[r2SCAN+rVV10] BP(111)A/cubic GaN(111)B interface, coincidence cell 4 (remark: not checked against measurements): valence offset (film less substrate) = 1.85 eV, conduction offset (film less substrate) = 1.08 eV
[r2SCAN+rVV10] InGaSb2(100) [zincblende (110)]/AgI(110) interface (remark: not checked against measurements): valence offset (film less substrate) = 0.87 eV, conduction offset (film less substrate) = -0.83 eV
[r2SCAN+rVV10 with HSE06 band edges] MgO(100)/hexagonal CuAlO2(10-10) interface: valence offset (film less substrate) = -0.12 eV, conduction offset (film less substrate) = 3.07 eV
[r2SCAN+rVV10 with HSE06 band edges] monoclinic Ga2O3(100)/InAs(100) interface: valence offset (film less substrate) = -3.15 eV, conduction offset (film less substrate) = 0.72 eV
[r2SCAN+rVV10 with HSE06 band edges] CdP2(110)/monoclinic HfZrO4(10-2) [ferroelectric hafnia (210)] interface: valence offset (film less substrate) = 3.08 eV, conduction offset (film less substrate) = -0.53 eV
[r2SCAN+rVV10 with HSE06 band edges] PdS2(001)/Ba4As2O(001) interface: valence offset (film less substrate) = -0.54 eV, conduction offset (film less substrate) = -0.77 eV
[r2SCAN+rVV10 with HSE06 band edges] As2Te3(100)/AsS2(100) interface: valence offset (film less substrate) = 0.95 eV, conduction offset (film less substrate) = -0.44 eV
[r2SCAN+rVV10 with HSE06 band edges] cubic CdSe(111)A/Fe2O3(0001) interface: valence offset (film less substrate) = 1.42 eV, conduction offset (film less substrate) = -0.63 eV
[r2SCAN+rVV10 with HSE06 band edges] BaH2(001)/Na3Sb(10-11) interface: valence offset (film less substrate) = -2.02 eV, conduction offset (film less substrate) = 0.97 eV
[r2SCAN+rVV10 with HSE06 band edges] GaP(110)/MgGeN2(010) interface: valence offset (film less substrate) = 1.58 eV, conduction offset (film less substrate) = -0.37 eV
[r2SCAN+rVV10 with HSE06 band edges] ScAlN2(110) [wurtzite (10-10)]/CoF2(110) interface: valence offset (film less substrate) = 1.55 eV, conduction offset (film less substrate) = 0.79 eV
[r2SCAN+rVV10 with HSE06 band edges] LiTa3O8(110)/InAs(110) interface: valence offset (film less substrate) = -3.52 eV, conduction offset (film less substrate) = 1.09 eV
[r2SCAN+rVV10 with HSE06 band edges] P31c Si3N4(10-10) on I-4 Cu2ZnSnSe4(001): valence offset (film less substrate) = -1.25 eV, conduction offset (film less substrate) = 4.13 eV
[r2SCAN+rVV10 with dielectric-dependent hybrid r2SCAN band edges] Si3Ge(110) [diamond structure (100)]/ZnSiAs2(100) interface, coincidence cell 2 (remark: not checked against measurements): valence offset (film less substrate) = 0.00 eV, conduction offset (film less substrate) = -0.97 eV
[r2SCAN+rVV10 with dielectric-dependent hybrid r2SCAN band edges] CuInSe2(101)/CdGeAs2(101) interface, coincidence cell 2 (remark: this method missed its lab check): valence offset (film less substrate) = -0.58 eV, conduction offset (film less substrate) = -0.26 eV
[r2SCAN+rVV10 with HSE06 band edges] Ia-3 Dy2O3(110) on F-43m CdSe(110) (remark: 4f levels left out): valence offset (film less substrate) = -1.11 eV, conduction offset (film less substrate) = 2.99 eV